monoclinic Ti<sub>2</sub>PtSe<sub>6</sub> [C2/m], at 3 GPa
functional: HSE06+D3(BJ)
mean atomic volume: 19.6 A^3/atom

tetragonal Ti<sub>4</sub>Ru [I4/m]
functional: SevenNet-0 (machine-learned potential)
E<sub>form</sub>: -0.35 eV atom⁻¹

hexagonal Fe<sub>3</sub>Ir [P6<sub>3</sub>/mmc]
functional: MACE-MPA-0 (machine-learned potential)
mean atomic volume: 12.4 A^3/atom

hexagonal Sn<sub>2</sub>GePb [P-6m2], +1.6% biaxial strain in the (10-10) plane
functional: HSE06
N(E) within ~0.2 eV of E<sub>F</sub>: 0.101 states/eV per atom

PdCu2Zn2 [R-3m]
functional: r2SCAN
reflectance R at λ = 589 nm: 77.49 %
refractive index n (λ = 589 nm): 0.987
extinction coefficient at 589 nm: 3.687
refractive index n (λ = 193 nm): 1.217
extinction coefficient at 193 nm: 1.630

monoclinic C<sub>22</sub>H<sub>18</sub>B<sub>2</sub> [P2<sub>1</sub>/c], at 2 GPa
functional: rVV10
conduction-band effective mass: 1.61 m_0

trigonal In<sub>2</sub>Ga<sub>3</sub>Al<sub>3</sub>As<sub>8</sub> [P3m1], P3m1 order with 20% unlike pairs
functional: r2SCAN
E<sub>form</sub>: -0.47 eV atom⁻¹

orthorhombic C<sub>10</sub>H<sub>4</sub>F<sub>2</sub>O<sub>2</sub>S [Pnma], at 3 GPa
functional: r2SCAN+D3(BJ)
calculated electronic band gap: 3.12 eV

trigonal Co<sub>7</sub>PdNi<sub>2</sub> [P3m1]
functional: mBEEF
N(E) within ~0.2 eV of E<sub>F</sub>: 0.698 states/eV per atom
spin polarization P close to the Fermi level: -59.95 %
maximum local spin moment: 1.965 Bohr magnetons

rhombohedral WN<sub>2</sub> [R-3m]
functional: r2SCAN+SOC
calculated electronic band gap: 0.00 eV

Ti2ZnBr4 [C2/m], on the lattice of Ti2HgBr4
functional: PBEsol+DMFT
calculated electronic band gap: 0.00 eV

Mn5Fe [Amm2]
functional: MACE-MPA-0 (machine-learned potential)
remark: without LO-TO splitting
highest Γ-point phonon frequency: 240 cm^-1

tetragonal YOBr [P4/nmm], on the lattice of SbOBr
functional: HSE06+BSE
binding energy E<sub>bind</sub> of the lowest momentum-direct exciton: 0.524 eV
refractive index at 589 nm including excitonic effects: 2.071

antifluorite Mg<sub>2</sub>Ge
functional: PET-OMat-S (machine-learned potential)
lowest zone-center optical phonon frequency (negative if imaginary): 204.8 cm^-1

tetragonal PdIn<sub>2</sub>Br<sub>4</sub>Cl<sub>2</sub> [I4/mmm]
functional: r2SCAN-L
E<sub>form</sub>: -0.72 eV atom⁻¹

hexagonal Nb<sub>3</sub>Cr [P6<sub>3</sub>/mmc]
functional: SevenNet-l3i5 (machine-learned potential)
remark: without LO-TO splitting
highest Γ-point phonon frequency: 341 cm^-1

ScSb3Se4Te2 [Cm], -2% uniaxial strain along [010]
functional: HSE06+D3
longest center-to-vertex distance in the Se coordination polyhedron: 3.286 Å

rhombohedral InGaZnO<sub>4</sub> [R3m]
functional: PBEsol
remark: without LO-TO splitting
highest Γ-point phonon frequency: 625 cm^-1

tetragonal TiPt<sub>2</sub>Al [P4/mmm]
functional: HSE06
Debye temperature Θ<sub>D</sub> from the average sound velocity: 352.9 K

KTl2TaSe4 [I-42m], on the lattice of RbTl2TaSe4
functional: rVV10
orientationally averaged effective hole mass (harmonic average): 0.533 m_0

cubic SrTiO<sub>3</sub> [Pm-3m]
functional: PBEsol
median optical transition energy E<sub>med</sub>: 5.467 eV

monoclinic C<sub>6</sub>H<sub>10</sub>O<sub>6</sub> [C2], at 2 GPa
functional: HSE06+D3
longest center-to-vertex distance in the H coordination polyhedron: 1.098 Å
relative change in volume ΔV/V<sub>0</sub>: -8.634 %

MnAu6Ag2 [C2/m]
functional: r2SCAN
magnetization M: 0.49 μB per atom

Nb [Im-3m], -0.8% biaxial strain in the (110) plane
functional: AM05
reflectance R at λ = 589 nm: 55.97 %
refractive index n (λ = 589 nm): 3.241
extinction coefficient at 589 nm: 3.385
refractive index n (λ = 193 nm): 0.725
extinction coefficient at 193 nm: 2.765
measured: unstrained Nb (Im-3m): refractive index 3 (at 632.8 nm, ellipsometry)